Calculated properties

r2SCAN gives ZnHg2Cd2Se5 (space group R3m) (+1.2% biaxial strain in the (10-10) plane) a lattice strain Δd/d_0 of the (10-10) planes of -1.311 %.